LaMnTiGe2 (space group I-4m2); MACE-MPA-0 (machine-learned potential); average volume per atom 19.8 A^3/atom
Y3Ta2N5O2 (space group I4/mmm), at 5 GPa; DFT (PBEsol); average volume per atom 12.8 A^3/atom
As1 Cu1 K2 P1 Rb3 (space group R3m); PET-MAD-S 1.6 (machine-learned potential); average volume per atom 31.6 A^3/atom
Ag6 As1 P1 S8 (space group Pm); DFT (r2SCAN); average volume per atom 22.0 A^3/atom
Ba1 Hf2 O6 Sr1 (space group P4/mmm); DFT (PBEsol); average volume per atom 14.2 A^3/atom
TiCoCuNi (space group F-43m); DFT-LDA; average volume per atom 11.3 A^3/atom
WAs4 (space group C2/c); SevenNet-0 (machine-learned potential) (remark: doubtful: it relaxed to a cell whose proportions differ from the given one's by over 8%); average volume per atom 20.0 A^3/atom
AuCu2Al (space group F-43m); PET-OMAD-S (machine-learned potential); average volume per atom 13.5 A^3/atom